Computed values

An O atom (bonded to 2 In and 2 Zn; 3.03 Å from the defect) at an O vacancy (charge +2; the missing O was bonded to 2 In and 2 Zn; nearest metals Zn at 1.8 Å, In at 2.3 Å, In at 2.3 Å, Zn at 2.8 Å and Ga at 3.3 Å) in amorphous phase of In-Ga-Zn-O with 1:1:2 cation stoichiometry was studied in DFT (r2SCAN) (remark: not checked against measurements; a learned potential made the glass; without the cell's charged background, about 0.2 eV higher per unit of positive charge; with the core hole its sign may differ), where its initial-state O 1s binding-energy shift (relative to its element's mean in the defect-free film) equals 0.12 eV and its initial-state O 1s binding-energy shift (relative to the same atom without the defect) equals 0.05 eV.
Within DFT (r2SCAN), an O atom (bonded to 3 Ga; 3.85 Å from the defect) at interstitial H (charge -1; as a hydroxyl; nearest metals Ga at 2.3 Å, Ga at 2.7 Å, Ga at 2.7 Å, Ga at 2.7 Å and In at 2.8 Å) in amorphous In-Ga oxide (In:Ga = 1:5) (remark: not checked against measurements; a learned potential made the glass; metals trap two of the electrons, and in HSE06 such forms are almost never as stable as charge +1; includes a lasting rearrangement of the glass; without the cell's charged background, about 0.2 eV higher per unit of positive charge; with the core hole its sign may differ) is found to have an initial-state O 1s binding-energy shift (relative to its element's mean in the defect-free film) of -0.33 eV and an initial-state O 1s binding-energy shift (relative to the same atom without the defect) of 0.00 eV.
Within DFT (r2SCAN), an O atom (bonded to 1 In and 2 Ga; 3.40 Å from the defect) at an O vacancy (charge 0; the missing O was bonded to 1 In and 2 Ga; nearest metals Ga at 1.6 Å, In at 1.7 Å, Ga at 2.8 Å, Ga at 3.2 Å and Ga at 3.6 Å) in amorphous phase of In-Ga-Zn-O with 2:3:1 cation stoichiometry (remark: not checked against measurements; a learned potential made the glass; includes a lasting rearrangement of the glass; with the core hole its sign may differ) is found to have an initial-state O 1s binding-energy shift (relative to its element's mean in the defect-free film) of 0.29 eV and an initial-state O 1s binding-energy shift (relative to the same atom without the defect) of -0.05 eV.
Within DFT (r2SCAN), an O atom (bonded to 3 In and 1 Ga; to 2 In and 1 Ga without the defect; 2.16 Å from the defect) at an O vacancy (charge +2; the missing O was bonded to 1 In and 2 Ga; nearest metals Ga at 1.7 Å, Ga at 2.2 Å, In at 2.3 Å, Zn at 3.1 Å and In at 3.3 Å) in amorphous phase of In-Ga-Zn-O with 2:1:1 cation stoichiometry (remark: not checked against measurements; a learned potential made the glass; includes a lasting rearrangement of the glass; without the cell's charged background, about 0.2 eV higher per unit of positive charge; with the core hole its sign may differ) is found to have an initial-state O 1s binding-energy shift (relative to its element's mean in the defect-free film) of 0.95 eV and an initial-state O 1s binding-energy shift (relative to the same atom without the defect) of 0.66 eV.
Within DFT (r2SCAN), an O atom (bonded to 3 In; 3.30 Å from the defect) at an O vacancy (charge 0; the missing O was bonded to 1 In and 2 Ga; nearest metals Ga at 1.7 Å, Ga at 2.0 Å, In at 2.4 Å, In at 2.9 Å and Ga at 3.7 Å) in amorphous oxide of In and Ga in the atomic ratio 2:1 (remark: not checked against measurements; a learned potential made the glass; it may ionize in a larger cell; with the core hole its sign may differ) is found to have an initial-state O 1s binding-energy shift (relative to its element's mean in the defect-free film) of 0.25 eV and an initial-state O 1s binding-energy shift (relative to the same atom without the defect) of 0.04 eV.
An O atom (neighbours Ga at 1.87 Å (which has 4 O), Zn at 1.96 Å (4 O), Zn at 2.03 Å (4 O), Zn at 2.12 Å (4 O); 2.69 Å from the defect) at an O vacancy (charge +2; the missing O was bonded to 1 Ga and 2 Zn; nearest metals Zn at 2.3 Å, Zn at 2.6 Å, Ga at 2.9 Å, Zn at 3.1 Å and Zn at 3.1 Å) in amorphous Ga-Zn oxide (Ga:Zn = 1:2) was studied in DFT (r2SCAN) (remark: not checked against measurements; a learned potential made the glass; without the cell's charged background, about 0.2 eV higher per unit of positive charge; with the core hole its sign may differ), where its initial-state O 1s binding-energy shift (relative to its element's mean in the defect-free film) equals 0.73 eV and its initial-state O 1s binding-energy shift (relative to the same atom without the defect) equals 0.44 eV.
An O atom (bonded to 3 In and 1 Ga; 2.48 Å from the defect) at an O vacancy holding one H (charge -1; as H on metal; the missing O was bonded to 3 In and 1 Ga; nearest metals Ga at 1.9 Å, In at 2.4 Å, In at 2.6 Å, In at 2.7 Å and In at 3.1 Å) in amorphous oxide of In and Ga in the atomic ratio 1:1 was studied in DFT (r2SCAN) (remark: not checked against measurements; a learned potential made the glass; it may ionize in a larger cell; metals trap two of the electrons, and in HSE06 such forms are almost never as stable as charge +1; includes a lasting rearrangement of the glass; without the cell's charged background, about 0.2 eV higher per unit of positive charge; with the core hole its sign may differ), where its initial-state O 1s binding-energy shift (relative to its element's mean in the defect-free film) equals 0.34 eV and its initial-state O 1s binding-energy shift (relative to the same atom without the defect) equals 0.24 eV.
Within DFT (r2SCAN), an O atom (neighbours Ga at 1.82 Å (which has 4 O), Ga at 1.94 Å (4 O), Zn at 2.02 Å (5 O); 3.71 Å from the defect) at interstitial H (charge -1; as H on metal; nearest metals Zn at 1.6 Å, Ga at 1.8 Å, Ga at 2.9 Å, Zn at 3.1 Å and Zn at 3.2 Å) in amorphous oxide of Ga and Zn in the atomic ratio 2:1 (remark: not checked against measurements; a learned potential made the glass; usually not the lowest form at this charge; without the cell's charged background, about 0.2 eV higher per unit of positive charge; with the core hole its sign may differ) is found to have an initial-state O 1s binding-energy shift (relative to its element's mean in the defect-free film) of -0.57 eV and an initial-state O 1s binding-energy shift (relative to the same atom without the defect) of -0.58 eV.
An O atom (neighbours In at 2.07 Å (which has 6 O), In at 2.10 Å (4 O), In at 2.11 Å (5 O); 2.62 Å from the defect) at an O vacancy holding one H (charge -1; as H on metal; the missing O was bonded to 4 In; nearest metals In at 1.7 Å, In at 2.3 Å, In at 2.4 Å, In at 2.7 Å and In at 3.2 Å) in amorphous oxide of In and Ga in the atomic ratio 3:1 was studied in DFT (r2SCAN) (remark: not checked against measurements; a learned potential made the glass; it may ionize in a larger cell; metals trap two of the electrons, and in HSE06 such forms are almost never as stable as charge +1; without the cell's charged background, about 0.2 eV higher per unit of positive charge; with the core hole its sign may differ), where its initial-state O 1s binding-energy shift (relative to its element's mean in the defect-free film) equals -0.56 eV and its initial-state O 1s binding-energy shift (relative to the same atom without the defect) equals -0.58 eV.
Within DFT (r2SCAN), an O atom (bonded to 2 In and 1 Zn; 3.63 Å from the defect) at interstitial H (charge -1; as a hydroxyl; nearest metals Zn at 2.5 Å, Zn at 2.7 Å, In at 2.7 Å, In at 3.0 Å and In at 3.0 Å) in amorphous In-Zn oxide (In:Zn = 2:1) (remark: not checked against measurements; a learned potential made the glass; the structure isn't a minimum in HSE06; it may ionize in a larger cell; metals trap two of the electrons, and in HSE06 such forms are almost never as stable as charge +1; includes a lasting rearrangement of the glass; without the cell's charged background, about 0.2 eV higher per unit of positive charge; with the core hole its sign may differ) is found to have an initial-state O 1s binding-energy shift (relative to its element's mean in the defect-free film) of -0.06 eV and an initial-state O 1s binding-energy shift (relative to the same atom without the defect) of -0.01 eV.
An O atom (bonded to 1 Ga and 2 Zn; to 1 Ga and 3 Zn without the defect; 2.72 Å from the defect) at an O vacancy with one H 3.6 Å away (charge -1; as H on metal; the missing O was bonded to 2 In and 1 Ga; the metals nearest to the vacant site are Zn at 1.5 Å, In at 1.9 Å, Zn at 2.1 Å, Zn at 2.6 Å and Ga at 3.0 Å) in amorphous InGaZnO4 (cooled at 270 K/ps) was studied in DFT (r2SCAN) (remark: not checked against measurements; a learned potential made the glass; metals trap two of the electrons, and in HSE06 such forms are almost never as stable as charge +1; includes a lasting rearrangement of the glass; without the cell's charged background, about 0.2 eV higher per unit of positive charge; with the core hole its sign may differ), where its initial-state O 1s binding-energy shift (relative to its element's mean in the defect-free film) equals -0.47 eV and its initial-state O 1s binding-energy shift (relative to the same atom without the defect) equals 0.22 eV.
Within DFT (r2SCAN), an O atom (bonded to 4 In; 2.82 Å from the defect) at an O vacancy holding one H (charge -1; as H on metal; the missing O was bonded to 3 In; nearest metals In at 1.8 Å, In at 2.1 Å, In at 2.4 Å, In at 3.4 Å and In at 3.6 Å) in amorphous oxide of In and Zn in the atomic ratio 5:1 (remark: not checked against measurements; a learned potential made the glass; it may ionize in a larger cell; metals trap two of the electrons, and in HSE06 such forms are almost never as stable as charge +1; without the cell's charged background, about 0.2 eV higher per unit of positive charge; with the core hole its sign may differ) is found to have an initial-state O 1s binding-energy shift (relative to its element's mean in the defect-free film) of 0.65 eV and an initial-state O 1s binding-energy shift (relative to the same atom without the defect) of 0.17 eV.
Within DFT (r2SCAN), an O atom (bonded to 3 In and 1 Ga; 3.66 Å from the defect) at an O vacancy holding two H (charge 0; as two H on metals; the missing O was bonded to 3 Ga; nearest metals Ga at 1.9 Å, Ga at 2.3 Å, Ga at 2.4 Å, Ga at 2.9 Å and Ga at 3.0 Å) in amorphous oxide of In and Ga in the atomic ratio 1:2 (remark: not checked against measurements; a learned potential made the glass; with the core hole its sign may differ) is found to have an initial-state O 1s binding-energy shift (relative to its element's mean in the defect-free film) of -0.04 eV and an initial-state O 1s binding-energy shift (relative to the same atom without the defect) of -0.08 eV.
An O atom (bonded to 3 Ga; 3.06 Å from the defect) at an O vacancy (charge 0; the missing O was bonded to 3 Ga; nearest metals Ga at 1.4 Å, Ga at 1.7 Å, Ga at 2.3 Å, Ga at 3.3 Å and Ga at 3.4 Å) in amorphous Ga2O3 was studied in DFT (r2SCAN) (remark: not checked against measurements; a learned potential made the glass; includes a lasting rearrangement of the glass; with the core hole its sign may differ), where its initial-state O 1s binding-energy shift (relative to its element's mean in the defect-free film) equals -0.32 eV and its initial-state O 1s binding-energy shift (relative to the same atom without the defect) equals -0.18 eV.
Within DFT (r2SCAN), an O atom (neighbours Ga at 1.88 Å (which has 4 O), Ga at 2.02 Å (5 O), In at 2.28 Å (6 O), In at 2.49 Å (6 O)) in amorphous phase of In-Ga-Zn-O with 3:2:1 cation stoichiometry (sample 3, generated by quenching, no defect introduced) (remark: not checked against measurements; a learned potential made the glass) is found to have an initial-state O 1s binding-energy shift (relative to its element's mean in the defect-free film) of 0.13 eV.
An O atom (bonded to 1 Ga and 3 Zn; to 1 Ga and 2 Zn without the defect; 2.42 Å from the defect) at interstitial H (charge -1; as H on metal; nearest metals Ga at 1.6 Å, In at 1.9 Å, Zn at 2.7 Å, Zn at 3.0 Å and Ga at 3.2 Å) in amorphous phase of In-Ga-Zn-O with 2:1:3 cation stoichiometry was studied in DFT (r2SCAN) (remark: not checked against measurements; a learned potential made the glass; usually not the lowest form at this charge; without the cell's charged background, about 0.2 eV higher per unit of positive charge; with the core hole its sign may differ), where its initial-state O 1s binding-energy shift (relative to its element's mean in the defect-free film) equals -0.25 eV and its initial-state O 1s binding-energy shift (relative to the same atom without the defect) equals -0.03 eV.
An O atom (bonded to 4 In; 3.60 Å from the defect) at an O vacancy holding one H (charge -1; as H on metal; the missing O was bonded to 3 In; nearest metals In at 2.1 Å, In at 2.2 Å, In at 2.3 Å, Zn at 3.1 Å and Zn at 3.2 Å) in amorphous oxide of In and Zn in the atomic ratio 1:1 was studied in DFT (r2SCAN) (remark: not checked against measurements; a learned potential made the glass; it may ionize in a larger cell; metals trap two of the electrons, and in HSE06 such forms are almost never as stable as charge +1; without the cell's charged background, about 0.2 eV higher per unit of positive charge; with the core hole its sign may differ), where its initial-state O 1s binding-energy shift (relative to its element's mean in the defect-free film) equals -0.01 eV and its initial-state O 1s binding-energy shift (relative to the same atom without the defect) equals -0.21 eV.
Within DFT (r2SCAN), an O atom (neighbours Ga at 1.83 Å (which has 5 O), Ga at 1.84 Å (4 O), Zn at 2.11 Å (5 O)) in amorphous oxide of Ga and Zn in the atomic ratio 5:1 (sample 3, generated by quenching, no defect introduced) (remark: not checked against measurements; a learned potential made the glass) is found to have an initial-state O 1s binding-energy shift (relative to its element's mean in the defect-free film) of -0.10 eV.
An O atom (bonded to 1 Ga and 2 Zn; 2.93 Å from the defect) at an O vacancy (charge 0; the missing O was bonded to 1 Ga and 3 Zn; nearest metals Ga at 1.4 Å, Zn at 1.7 Å, Zn at 2.0 Å, Zn at 2.3 Å and Zn at 3.4 Å) in amorphous oxide of Ga and Zn in the atomic ratio 1:5 was studied in DFT (r2SCAN) (remark: not checked against measurements; a learned potential made the glass; with the core hole its sign may differ), where its initial-state O 1s binding-energy shift (relative to its element's mean in the defect-free film) equals -0.45 eV and its initial-state O 1s binding-energy shift (relative to the same atom without the defect) equals 0.05 eV.
Within DFT (r2SCAN), an O atom (bonded to 3 In and 1 Zn; 2.47 Å from the defect) at an O vacancy holding one H (charge +1; as H on metal; the missing O was bonded to 3 In and 1 Zn; nearest metals Zn at 1.9 Å, In at 2.1 Å, In at 2.2 Å, In at 2.8 Å and Zn at 3.0 Å) in amorphous phase of In-Ga-Zn-O with 5:1:3 cation stoichiometry (remark: not checked against measurements; a learned potential made the glass; without the cell's charged background, about 0.2 eV higher per unit of positive charge; with the core hole its sign may differ) is found to have an initial-state O 1s binding-energy shift (relative to its element's mean in the defect-free film) of -0.10 eV and an initial-state O 1s binding-energy shift (relative to the same atom without the defect) of 0.18 eV.
Within DFT (r2SCAN), an O atom (bonded to 2 Ga and 1 Zn; 3.21 Å from the defect) at an O vacancy holding two H (charge +2; as one H on metal and a hydroxyl; the missing O was bonded to 1 Ga and 2 Zn; nearest metals Ga at 1.7 Å, Zn at 2.1 Å, Zn at 2.1 Å, Zn at 2.9 Å and Zn at 3.8 Å) in amorphous oxide of Ga and Zn in the atomic ratio 1:1 (remark: not checked against measurements; a learned potential made the glass; without the cell's charged background, about 0.2 eV higher per unit of positive charge; with the core hole its sign may differ) is found to have an initial-state O 1s binding-energy shift (relative to its element's mean in the defect-free film) of -0.14 eV and an initial-state O 1s binding-energy shift (relative to the same atom without the defect) of 0.43 eV.
An O atom (bonded to 1 In, 1 Ga and 1 Zn; 3.66 Å from the defect) at an O vacancy (charge +2; the missing O was bonded to 1 Ga and 2 Zn; nearest metals Ga at 2.2 Å, Zn at 2.4 Å, Zn at 2.6 Å, Ga at 3.2 Å and Ga at 3.5 Å) in amorphous In-Ga-Zn oxide (In:Ga:Zn = 1:4:1) was studied in DFT (r2SCAN) (remark: not checked against measurements; a learned potential made the glass; includes a lasting rearrangement of the glass; without the cell's charged background, about 0.2 eV higher per unit of positive charge; with the core hole its sign may differ), where its initial-state O 1s binding-energy shift (relative to its element's mean in the defect-free film) equals 0.05 eV and its initial-state O 1s binding-energy shift (relative to the same atom without the defect) equals -0.13 eV.
Within DFT (r2SCAN), an O atom (bonded to 2 In and 1 Ga; 3.26 Å from the defect) at an O vacancy holding one H (charge -1; as H on metal; the missing O was bonded to 1 In and 2 Zn; nearest metals Zn at 1.8 Å, Zn at 2.0 Å, In at 2.1 Å, In at 3.3 Å and Ga at 3.4 Å) in amorphous phase of In-Ga-Zn-O with 3:1:2 cation stoichiometry (remark: not checked against measurements; a learned potential made the glass; it may ionize in a larger cell; metals trap two of the electrons, and in HSE06 such forms are almost never as stable as charge +1; without the cell's charged background, about 0.2 eV higher per unit of positive charge; with the core hole its sign may differ) is found to have an initial-state O 1s binding-energy shift (relative to its element's mean in the defect-free film) of 0.05 eV and an initial-state O 1s binding-energy shift (relative to the same atom without the defect) of -0.05 eV.
An O atom (bonded to 4 In; 2.28 Å from the defect) at an O vacancy (charge +2; the missing O was bonded to 4 In; nearest metals In at 2.2 Å, In at 2.4 Å, In at 2.7 Å, In at 2.8 Å and In at 3.5 Å) in amorphous phase of In-Ga-Zn-O with 10:1:1 cation stoichiometry was studied in DFT (r2SCAN) (remark: not checked against measurements; a learned potential made the glass; without the cell's charged background, about 0.2 eV higher per unit of positive charge; with the core hole its sign may differ), where its initial-state O 1s binding-energy shift (relative to its element's mean in the defect-free film) equals -0.03 eV and its initial-state O 1s binding-energy shift (relative to the same atom without the defect) equals 0.52 eV.